PBEsol+D3(BJ) gives a 2D sheet of calcium chloride (parallel-stacked bilayer with Cl directly above non-interfacial Cl) an electron affinity of 2.63 eV.
r2SCAN+rVV10 gives a 2D sheet of indium monoselenide (bilayer, 180° twist, Se above a hollow site) an electron affinity of 4.44 eV.
PBE+D3(BJ) gives a 2D sheet of SbGaSe2S (2L, parallel orientation, Se eclipsing Se) (remark: doubtful) an electron affinity of 4.84 eV.
DFT (LDA) predicts that a sheet of Bi2S3 (two layers, parallel, S over Bi) has an electron affinity of 5.62 eV.
optB88-vdW gives a 2D sheet of tungsten disulfide (bilayer, one layer rotated by 180°, S directly above S) an electron affinity of 4.10 eV.
PBE+D3(BJ) gives a 2D sheet of MoSTe (2L, θ = 0°, S-over-hollow registry) (remark: doubtful) an electron affinity of 3.29 eV.
LAK gives a 2D sheet of WSSe (bilayer, 0° twist, S atop Se) (remark: doubtful) an electron affinity of 3.18 eV.
r2SCAN+rVV10 predicts that a 2D sheet of WSeTe (2L, θ = 180°, Te atop Se) (remark: doubtful) has an electron affinity of 4.64 eV.
hybrid DFT (HSE06) predicts that a 2D sheet of GeBrI (2L, θ = 180°, I atop Br) (remark: doubtful) has an electron affinity of 4.24 eV.
revTPSS predicts that a sheet of GeC (two layers, parallel, C over a hollow) (remark: doubtful) has an electron affinity of 3.14 eV.
PBE+D3 gives a 2D sheet of Sb2SSeTe (bilayer, 0° twist, Te atop Sb) (remark: doubtful) an electron affinity of 5.54 eV.
hybrid DFT (HSE06) gives a 2D sheet of MoSSe (2L, θ = 180°, S atop Se) (remark: doubtful) an electron affinity of 3.42 eV.
PBE+D3(BJ) predicts that a 2D sheet of Y2Te2Se (2L, parallel orientation, Te eclipsing Te) has an electron affinity of 4.99 eV.
HSE06@PBE predicts that a sheet of CdInAlS4 (two layers, turned 180°, S over a deeper S) (remark: doubtful) has an electron affinity of 3.87 eV.
optB86b-vdW gives a 2D sheet of hafnium diselenide (bilayer, 180° twist, Se above a hollow site) an electron affinity of 5.70 eV.
PBE+D3 gives a 2D sheet of BiSbSeTe2 (2L, θ = 180°, Te atop Sb) (remark: doubtful) an electron affinity of 4.41 eV.
DFT (LDA) gives a 2D sheet of BiSbTe3 (bilayer, one layer rotated by 180°, Te directly above Te) an electron affinity of 4.62 eV.
HSE06@PBE gives a 2D sheet of Sb2SeTe2 (bilayer, 0° twist, Te atop Se) (remark: doubtful) an electron affinity of 4.72 eV.
HSE06@PBE predicts that a sheet of Bi2Se2Te (two layers, turned 180°, Se over Se) has an electron affinity of 4.55 eV.
hybrid DFT (HSE06) predicts that a 2D sheet of cobalt chloride has an electron affinity of 4.41 eV.
hybrid DFT (HSE06) predicts that a sheet of WTe2 has an electron affinity of 3.38 eV.
r2SCAN+D3(BJ) gives a 2D sheet of InGaSe2 (remark: doubtful) an electron affinity of 4.12 eV.
DFT (LDA) predicts that a 2D sheet of cadmium iodide has an electron affinity of 3.91 eV.
LAK gives a 2D sheet of gallium selenide (2L, parallel orientation, Se eclipsing Se) an electron affinity of 3.44 eV.